1. orthorhombic BiAg3 (Pmm2, orthorhombic): rSCAN density of states within about 0.2 eV of the Fermi energy 0.293 states/eV per atom, average vF 9.844 10⁵ m/s